Calculated properties

Pd5Cu2Au4 (space group C2/m) by r2SCAN => interband ε_2 at 0.5 eV 90, interband ε_2 at 0.75 eV 54, interband ε_2 at 1 eV 40, interband ε_2 at 1.25 eV 29, interband ε_2 at 1.5 eV 23, interband ε_2 at 2 eV 16